DFT results

formula, space group, case, functional, "band gap of the bands used, in HSE06 with spin-orbit coupling [eV]"
Bi3InTe6, R3m, -, r²SCAN's bands fitted to HSE06's (with spin-orbit coupling), 0.05
tetragonal ordered Mg0.5Hg0.5Te, "I-42d, #122", "temperature: 900, bands: hse06, carriers: electrons, doping: 19", r²SCAN's bands fitted to HSE06's (with spin-orbit coupling), 1.29
orthorhombic InO(OH), "Pmn21, #31", -, r²SCAN's bands fitted to HSE06's (with spin-orbit coupling), 3.53
monoclinic Hg2Zn2Te3Se, "C2, #5", -, r²SCAN's bands fitted to HSE06's (with spin-orbit coupling), 0.74